First-principles data

crystal  space group  case  lab value  method  remark  result
HgCdBeSe3  P3m1, trigonal  biaxially strained by +1% in the (0001) plane, cell otherwise fixed  -  GLLB-SC  -  direction-averaged hole mass mh (harmonic mean) 0.222 m0
MgPb2SeTe2  I4/mmm, tetragonal  -  -  DFT-HSE06  doubtful: it includes the strain energy of another functional's geometry  E_f -0.64 eV atom⁻¹
ZnCdPb2Se4  Pm, monoclinic  at a pressure of 0.5 GPa  -  DFT-PBEsol  -  computed Eg (direct) 1.611 eV
LaBaNaBr6  P3, trigonal  -  -  PET-MAD-S 1.6 (machine-learned potential)  -  E_f -2.40 eV atom⁻¹
YIrF6  R-3, rhombohedral  -  -  DFT-HSE06  doubtful  me* 1.11 m0
HfZnCuLiS4  P222, orthorhombic  -2% [010] uniaxial strain  -  DFT-HSE06  -  computed Eg (direct) 2.659 eV; direction-averaged hole mass mh (harmonic mean) 1.384 m0; strain energy 0.994 meV atom⁻¹; axial stress under uniaxial loading (tensile positive) -0.701 GPa
Cu2PdSi  I4/mmm, tetragonal  -  -  RPA@r2SCAN  -  E_f -0.21 eV atom⁻¹
BiLaO4  C2/c, monoclinic  +1% [010] uniaxial strain  -  DFT-HSE06  -  computed Eg (direct) 2.662 eV; strain energy 0.352 meV atom⁻¹; axial stress under uniaxial loading (tensile positive) 1.153 GPa
Mg2MnCdSeTe3  Pm  -  -  DFT-HSE06  not the ground state  crystal density 4.398 g/cc; mean nearest-neighbour distance 2.695 angstrom; lattice parameter along the a axis 7.318 angstrom; b 4.493 angstrom; unit-cell edge length c 7.782 angstrom; lattice angle β of the conventional cell 90.17 °
MgCaSr2Cl8  Cmmm, orthorhombic  biaxially strained by +2% in the (100) plane, cell otherwise fixed  -  DFT-HSE06  -  mean nearest-neighbour distance 2.667 angstrom; d_min(Cl–first shell) 2.545 angstrom; first-shell Cl bond distance (max.) 2.987 angstrom
Al2In3N4Sb  R3m, rhombohedral  -  -  SevenNet-l3i5 (machine-learned potential)  -  wavenumber of the lowest-lying optical phonon at the Brillouin zone centre (negative if imaginary) 36.61 1/cm
RhIrBaP2  I-4m2, tetragonal  -  -  PBEsol+DMFT  -  max. long-lived d moment (PM state) 0.031 Bohr magnetons; maximum instantaneous local moment of a d shell 1.181 Bohr magnetons; effective mass enhancement 1.016
AgLi5O4  C2/m, monoclinic  -  -  DFT-PBEsol  -  median energy of optical excitations 4.258 eV
Au2ClF3  C2, monoclinic  C2 site ordering, fraction of unlike pairs = 38%  -  rVV10  -  crystal density 7.216 g/cc; mean nearest-neighbour distance 2.129 angstrom; lattice parameter along the a axis 12.30 angstrom; b 6.705 angstrom; unit-cell edge length c 6.205 angstrom; lattice angle β of the conventional cell 119.0 °
NiBa2I  P21/m, monoclinic  -  -  DFT-PBEsol  -  atomic volume 36.1 Å³ per atom
In2CO  R-3m, rhombohedral  (0001) in-plane biaxial strain of +0.8%  -  vdW-DF2  -  electronic density of states near the Fermi level (within about 0.2 eV) 0.146 states/eV per atom
AlGaInTe4  P-4, tetragonal  P-4 site ordering, fraction of unlike pairs = 67%  -  vdW-DF2  doubtful: it includes the strain energy of another functional's geometry  relative energy vs. I-4 ordering -16.66 meV atom⁻¹
ZnCaPH  P63mc, hexagonal  -  -  DFT (LDA)  -  direction-averaged hole mass mh (harmonic mean) 0.379 m0
Mg4Cd2Se3Te3  P3m1, trigonal  -  -  MS-B86bl  -  atomic volume 31.3 Å³ per atom
Ti6CSe2  C2/m, monoclinic  biaxially strained by -3.6% in the (001) plane, cell otherwise fixed  -  DFT-PBEsol  -  electronic density of states near the Fermi level (within about 0.2 eV) 0.611 states/eV per atom; strain energy 44.18 meV atom⁻¹; ⟨σ∥⟩ (tension positive) -14.85 GPa
Zn3Hg4Se2Te5  R3m, rhombohedral  -  -  PET-OMAD-S (machine-learned potential)  -  atomic volume 30.1 Å³ per atom
NbHf2Se3Te3  P3m1, trigonal  (0001) in-plane biaxial strain of -2%  -  MS-PBEl  -  computed VBM–CBM gap 0.00 eV
Pd3Co  Cmmm, orthorhombic  -  Pd3Co (phase not stated): ordered moment 2 μB (for Co, neutron diffraction)  DFT-r2SCAN  -  electronic density of states near the Fermi level (within about 0.2 eV) 0.965 states/eV per atom; mean carrier speed at the Fermi energy 3.376 10⁵ m/s; spin polarization P close to the Fermi level -64.94 %; maximum spin magnetic moment on a single atom 2.297 Bohr magnetons; μ_orb of the most magnetic element 0.118 Bohr magnetons
PdNi3Sn3  Cm  -  -  PBEsol+DMFT  -  max. long-lived d moment (PM state) 0.071 Bohr magnetons; maximum instantaneous local moment of a d shell 0.966 Bohr magnetons; effective mass enhancement 1.247